Calculated properties

Within mBEEF, LaYRu4 in F-43m (remark: doubtful: it includes the strain energy of another functional's geometry) is found to have a formation enthalpy of -0.19 eV atom⁻¹.

Within r2SCAN+SOC, trigonal PbCdSnTe3 in P3m1 is found to have a formation enthalpy of -0.35 eV atom⁻¹.

monoclinic Cu2ZnSiS2Te2 in C2 was studied in LDA (remark: doubtful: it includes the strain energy of another functional's geometry), where its formation enthalpy equals -0.33 eV atom⁻¹.

Within HSE, monoclinic ordered AuAlSe0.5S1.5 in Cm is found to have a formation enthalpy of -0.69 eV atom⁻¹.

Within r2SCAN-L, orthorhombic BaAg2InSn in Imm2 (remark: doubtful: it includes the strain energy of another functional's geometry) is found to have a formation enthalpy of -0.35 eV atom⁻¹.

K2TiF4Cl2 in C2/m was studied in GGA-PBEsol, where its formation enthalpy equals -2.79 eV atom⁻¹.

trigonal SrV2PdS8 in P-3 was studied in HSE, where its formation enthalpy equals -0.72 eV atom⁻¹.

rhombohedral ordered Mg1.5Hg0.5IrCu3 in R3m was studied in GGA-PBEsol, where its formation enthalpy equals -0.12 eV atom⁻¹.